Within an independent-particle absorption spectrum (r2SCAN, shifted to HSE06's gap), SrYScTe4 (P2/m) is found to have a calculated height of the onset of absorption above the band gap of 0.91 eV, a birefringence at 589 nm of 1.124 and a refractive index at 589 nm of 3.56.

hexagonal FeInO3 (gap: HSE06, wavelength: 589, thickness: 200) was studied in an independent-particle absorption spectrum (r2SCAN+U, shifted to HSE06's gap), where its calculated height of the onset of absorption above the band gap equals 0.10 eV, its refractive index at 589 nm equals 2.20 and its birefringence at 589 nm equals 0.039.

Within an independent-particle absorption spectrum (r2SCAN, shifted to HSE06's gap), hexagonal zinc metatitanate (gap: HSE06, wavelength: 589, thickness: 500) is found to have a calculated height of the onset of absorption above the band gap of 0.11 eV, a refractive index at 589 nm of 2.26 and a birefringence at 589 nm of 0.160.

Within an independent-particle absorption spectrum (r2SCAN, shifted to G0W0's gap), Mg2HgTe3 (Cc) is found to have a calculated height of the onset of absorption above the band gap of 0.03 eV, a birefringence at 589 nm of 0.053 and a refractive index at 589 nm of 2.71.